Computed values

Formula; Space group; Functional; Remark; Electron mass in the heaviest direction [mₑ]
SrCdSbBr; P-3m1, No. 164; a calculation of effective masses (r²SCAN on HSE06+D3's structure, without spin-orbit coupling); or more; 50
Li3BiS3; P2_1/m, No. 11; r²SCAN+rVV10; or more; 50
LiBiO2; Ibam, No. 72; r²SCAN+D4; or more; 50
SrSb2S4; R-3m, No. 166; r²SCAN+rVV10; or more; 50